Simulation summary

r2SCAN ΔSCF on r2SCAN+rVV10 geometries run on clean Rh(111), surface Rh atom (bonded to 9 Rh, and to Cl of the adsorbate; level with the adsorbate-free surface's top heavy atom; one of 3 alike) beside reacted SiCl2 (split into ClSi (on Rh) and Cl (on Rh)), adsorbed at a surface density of 1.01 × 10¹⁴ per cm² (remark: its lab check passed, but had no case like this; other products may be lower) finished: core-level Rh 3d5/2 binding energy (from the Fermi level, calibrated to one measured line) = 306.90 eV, core-level Rh 3d5/2 binding-energy shift (relative to the substrate's own line) = -0.32 eV, initial-state part of the Rh 3d5/2 shift (relative to the substrate's own line) = -0.39 eV, final-state (screening) part of the Rh 3d5/2 shift (relative to the substrate's own line) = 0.07 eV